Calculated properties

When orthorhombic Ga2In2P3As in Amm2 is calculated with r²SCAN, the unit cell dimension a is 4.046 Å, the cell length b is 8.066 Å and the c is 11.54 Å.